Simulation summary

Within HSE06, PtCoGeSi3 in R3m is found to have an incompressibility of 169 GPa.
CuAg4Cl5 in R3m was studied in vdW-DF-C09 (remark: doubtful: it includes the strain energy of another functional's geometry), where its E_f equals -0.45 eV atom⁻¹.
AlMoN2 in P-3m1 was studied in PET-OMat-S (machine-learned potential), where its Voigt–Reuss–Hill shear modulus equals 198.7 GPa, its polycrystalline Young's modulus (Hill) equals 485.1 GPa, its second-order elastic constant C11 equals 528.5 GPa, its second-order elastic constant C12 equals 143.7 GPa, its second-order elastic constant C13 equals 140.4 GPa and its second-order elastic constant C33 equals 720.4 GPa.
ScNaSe2 in P63/mmc was studied in PET-OMAD-S (machine-learned potential), where its incompressibility equals 46 GPa.